Calculated properties

compound, space group, system, functional, remark, result
Sc₆PtSe₂, P6̄2m, -, HSEsol, -, mean density of states in a window of roughly ±0.4 eV centred on E_F 0.726 states/eV per atom
RhZnSn, F4̄3m, "substitutional Ni impurity at the Zn site, 1-in-8 replacement", SCAN+rVV10, -, mean density of states in a window of roughly ±0.4 eV centred on E_F 0.501 states/eV per atom
Ti₆CuAl₂, P6̄2m, -, GGA-PBEsol, -, mean density of states in a window of roughly ±0.4 eV centred on E_F 1.121 states/eV per atom; Voigt–Reuss–Hill shear modulus 62.98 GPa; polycrystalline Young's modulus (Hill) 162.2 GPa; C11 216.4 GPa; C12 100.4 GPa; C13 79.54 GPa
A15 Nb₃Pt, -, -, BEEF-vdW, -, mean density of states in a window of roughly ±0.4 eV centred on E_F 1.129 states/eV per atom
Y2Au4ZnGa3, P-4m2, "neutral Au vacancy (site 3 of 3), 30-atom cell", r2SCAN+rVV10+SOC, -, mean density of states in a window of roughly ±0.4 eV centred on E_F 0.477 states/eV per atom
Ba₂Mg₃Al, R3̄m, -, r²SCAN, -, mean density of states in a window of roughly ±0.4 eV centred on E_F 0.760 states/eV per atom
Cu₃Pd₃In₂SnSb, Pm, -, OFR2, -, mean density of states in a window of roughly ±0.4 eV centred on E_F 0.312 states/eV per atom
rocksalt InTe, -, "substitutional Sn impurity at the In site, 1-in-16 replacement", r²SCAN, -, mean density of states in a window of roughly ±0.4 eV centred on E_F 0.430 states/eV per atom
BaCo2Ge2, I4/mmm, "Zn substituting for Co, 25% Zn", SCAN+rVV10, -, mean density of states in a window of roughly ±0.4 eV centred on E_F 0.535 states/eV per atom; spin polarization ratio near the Fermi energy 5.10 %; net μ_spin per cell 2.817 Bohr magnetons; largest atomic spin magnetic moment 1.526 Bohr magnetons
double perovskite Ba₂DyNbO₆, -, -, TASK, -, mean density of states in a window of roughly ±0.4 eV centred on E_F 0.420 states/eV per atom; spin polarization ratio near the Fermi energy -99.98 %; largest atomic spin magnetic moment 4.775 Bohr magnetons
β-NiMn, -, -, BLYP, -, mean density of states in a window of roughly ±0.4 eV centred on E_F 0.740 states/eV per atom; spin polarization ratio near the Fermi energy -51.84 %; largest atomic spin magnetic moment 3.564 Bohr magnetons
ordered TiW₀.₅Mo₀.₅S₄, Imm2, -, HSE06+D3(BJ), "doubtful: the average over energy may be far from the value at the Fermi level itself, and can even change the other way", mean density of states in a window of roughly ±0.4 eV centred on E_F 0.173 states/eV per atom
Ag₄BiSb, F4̄3m, "substitutional Sn impurity at the Bi site, 1-in-4 replacement", GGA-PBEsol, doubtful, mean density of states in a window of roughly ±0.4 eV centred on E_F 0.354 states/eV per atom
La₂Au₄CuGa₃, P4̄m2, "substitutional Pd impurity at the Au site (site 3 of 3), 25% Pd doping", GGA-PBEsol, -, mean density of states in a window of roughly ±0.4 eV centred on E_F 0.579 states/eV per atom
Mg2YCu9, R-3m, -, r²SCAN, -, mean density of states in a window of roughly ±0.4 eV centred on E_F 0.419 states/eV per atom
Sc₂AlN, P6₃/mmc, "substitutional C impurity at the N site, 25% C doping", r²SCAN, -, mean density of states in a window of roughly ±0.4 eV centred on E_F 0.495 states/eV per atom
BaMgAu, P6̄m2, -, MS0, -, mean density of states in a window of roughly ±0.4 eV centred on E_F 0.732 states/eV per atom
HfTi₃Ni₃Si₅, Pm, "neutral vacancy on the Si sublattice (next to 2 Hf, 6 Si and 4 Ti), 24-site supercell", HSE, -, mean density of states in a window of roughly ±0.4 eV centred on E_F 0.483 states/eV per atom
TiMoSi₃C₅, P3m1, "substitutional In impurity at the Mo site, 1-in-4 replacement", r²SCAN, "doubtful: the average over energy may be far from the value at the Fermi level itself, and can even change the other way", mean density of states in a window of roughly ±0.4 eV centred on E_F 0.233 states/eV per atom
YRu₆P₄, P6̄m2, "neutral Ru-on-P antisite (9-fold site), 33-site supercell", HSEsol, "doubtful: the average over energy may be far from the value at the Fermi level itself, and can even change the other way", mean density of states in a window of roughly ±0.4 eV centred on E_F 0.306 states/eV per atom
Zr4FeNi, I422, "Co substituting for Ni, 1 in 4", HSE, -, mean density of states in a window of roughly ±0.4 eV centred on E_F 0.674 states/eV per atom
Hf4Zr2TiN7, R3m, "O substituting for N (site 4 of 7), 14.3% O", GGA-PBEsol, -, mean density of states in a window of roughly ±0.4 eV centred on E_F 0.344 states/eV per atom
keithconnite (Pd₂₀Te₇), -, "substitutional I impurity at the Te site (12-fold site), 1-in-14 replacement", rMS-RPBEl, -, mean density of states in a window of roughly ±0.4 eV centred on E_F 0.452 states/eV per atom
ScTiMn₄, F4̄3m, "substitutional Hf impurity at the Sc site, 1-in-4 replacement", WC, -, mean density of states in a window of roughly ±0.4 eV centred on E_F 1.174 states/eV per atom; spin polarization ratio near the Fermi energy 31.55 %; net μ_spin per cell 9.203 Bohr magnetons; largest atomic spin magnetic moment 0.738 Bohr magnetons